DFT results

Within vdW-DF3-opt2, BaCaMgTe3 in Cmcm (-3% biaxial strain in the (100) plane) is found to have an energy relative to the unstrained cell of 9.849 meV/atom and a mean in-plane stress, positive in tension of -1.588 GPa.